We ran optB88-vdW//rev-vdW-DF2 on the Ir(CH₂CHCH₂)₂(CH₂CHCH)/Ir(100) adsorption system (remark: the same calculation in rev-vdW-DF2 missed its lab check) and found that its E_f [reference phases: Ir(s), CH₄(g), H₂(g)] is 5.86 eV.
We ran RPBE//rev-vdW-DF2 on CH₂OH adsorbed on Ru(0001) already carrying 5.9 CO adsorbates per square nanometre (lateral cell area: 1.02 nm²) (remark: the same calculation in rev-vdW-DF2 missed its lab check on clean surfaces) and found that its formation energy w.r.t. CH₄(g) + H₂O(g) + H₂(g) is 1.89 eV and its change in adsorption energy relative to the clean surface (positive = weaker binding) is 0.19 eV.
When CH2C(O)CHCC adsorbed on Rh(100) is calculated with RPBE//rev-vdW-DF2 (remark: the same calculation in rev-vdW-DF2 missed its lab check), the formation energy w.r.t. CH₄(g) + H₂O(g) + H₂(g) is 7.00 eV.
When AlCl₂* on Al/Cu-terminated θ-CuAl₂(101) is calculated with rev-vdW-DF2 (remark: this method missed its lab check), the E_f [reference phases: Al(s), HCl(g), H₂(g)] is -3.00 eV.